Computed values

formula; case; functional; remark; NQCC C_Q for Ga-71 [MHz]
amorphous InGaZnO4; "Ga atom (bonded to 4 O; 3.38 Å from the defect) at an O vacancy holding one H (charge +1; as H on metal; the missing O was bonded to 2 Ga and 1 Zn; nearest metals Zn at 2.2 Å, Ga at 2.2 Å, Ga at 2.4 Å, Zn at 2.8 Å and Ga at 3.2 Å)"; LAK on r2SCAN geometries; "such values missed their lab check; a learned potential made the glass"; -15.5